First-principles data

| Compound | Symmetry | System | Theory | Result |
|---|---|---|---|---|
| AuCuSb | F4̄3m | cell parameters taken from AuSnSb | PBEsol | density of states within about 0.2 eV of the Fermi level 0.429 states/eV per atom; mean Fermi velocity 7.778 10⁵ m/s |
| Y₂ZnAl | Fm3̄m | - | HSEsol | density of states within about 0.2 eV of the Fermi level 0.421 states/eV per atom; mean Fermi velocity 5.167 10⁵ m/s |
| BeSiB | F-43m | on the lattice of BeAlB | r2SCAN | density of states within about 0.2 eV of the Fermi level 0.340 states/eV per atom; mean Fermi velocity 10.33 10⁵ m/s; Drude plasma energy (mean over directions) 10.05 eV; resistivity times mean free path, ρλ (mean over directions) 5.405 10⁻¹⁶ Ω m² |
| BaCuAs2 | Cmcm | - | r2SCAN | density of states within about 0.2 eV of the Fermi level 0.308 states/eV per atom |
| In₂N | P6₃mc | - | HSE12 | density of states within about 0.2 eV of the Fermi level 0.174 states/eV per atom |
| Ta₅Sn | Cmmm | - | LDA | density of states within about 0.2 eV of the Fermi level 0.756 states/eV per atom |
| BaHg₂ | Imma | - | LDA | density of states within about 0.2 eV of the Fermi level 0.486 states/eV per atom |
| ZrZnAl₂ | P4/mmm | - | HSE06 | density of states within about 0.2 eV of the Fermi level 0.200 states/eV per atom |
| Ti₂Pd₃Ag | P4mm | - | rev-vdW-DF2 | density of states within about 0.2 eV of the Fermi level 0.449 states/eV per atom |
| rock-salt ScSe | - | - | optB88-vdW | density of states within about 0.2 eV of the Fermi level 0.654 states/eV per atom; mean Fermi velocity 6.135 10⁵ m/s |
| NbRuNiAl | I4̄m2 | P = 6 GPa | rSCAN | density of states within about 0.2 eV of the Fermi level 0.577 states/eV per atom; mean Fermi velocity 2.467 10⁵ m/s |
| BaCuGaSi₂ | I4̄m2 | - | r2SCAN | density of states within about 0.2 eV of the Fermi level 0.198 states/eV per atom |
| FeCo₂Pb | Fm3̄m | - | LDA | density of states within about 0.2 eV of the Fermi level 1.670 states/eV per atom; mean Fermi velocity 1.644 10⁵ m/s; spin polarisation near the Fermi level -74.40 %; largest spin moment on one atom 2.695 μB |
| CaAlGa₃ | I4̄m2 | - | WC | density of states within about 0.2 eV of the Fermi level 0.259 states/eV per atom |
| NbTiMo4 | Cmmm | - | r2SCAN+rVV10+SOC | density of states within about 0.2 eV of the Fermi level 0.559 states/eV per atom |
| Ag₂B | P6₃/mmc | - | LDA | density of states within about 0.2 eV of the Fermi level 0.337 states/eV per atom |
| MnCo2Al3 | P4/mmm | - | r2SCAN+SOC | density of states within about 0.2 eV of the Fermi level 0.406 states/eV per atom; largest spin moment on one atom 2.485 μB; largest orbital moment on one atom, in size 0.020 μB |
| V₄GaSnC₂ | P6̄m2 | cell parameters taken from V₄GaGeC₂ | PBEsol | density of states within about 0.2 eV of the Fermi level 0.530 states/eV per atom |
| V₂CSn | R3̄m | - | r2SCAN+SOC | density of states within about 0.2 eV of the Fermi level 0.896 states/eV per atom; mean Fermi velocity 3.294 10⁵ m/s |
| MgYAlSi₂ | P3m1 | - | PBEsol | density of states within about 0.2 eV of the Fermi level 0.194 states/eV per atom; shear modulus (Hill average) 48.51 GPa; Young's modulus (Hill average) 119.4 GPa; elastic constant C11 140.2 GPa; elastic constant C12 48.39 GPa; elastic constant C13 42.34 GPa |
| NiIn2 | Fm-3m | -1% biaxial strain in the (001) plane | r2SCAN+rVV10 | density of states within about 0.2 eV of the Fermi level 0.418 states/eV per atom; mean Fermi velocity 10.24 10⁵ m/s; energy relative to the unstrained cell 2.130 meV/atom; mean in-plane stress, positive in tension -1.759 GPa |
| TaRu₂Si | P4/mmm | cell parameters taken from WRu₂Si | SCAN+rVV10 | density of states within about 0.2 eV of the Fermi level 0.636 states/eV per atom; mean Fermi velocity 5.138 10⁵ m/s |
| Ir2PtNi | Pmmm | - | LDA | density of states within about 0.2 eV of the Fermi level 1.284 states/eV per atom; mean Fermi velocity 3.011 10⁵ m/s |
| LaPtZn₂ | R3m | - | WC | density of states within about 0.2 eV of the Fermi level 0.610 states/eV per atom; mean Fermi velocity 4.515 10⁵ m/s |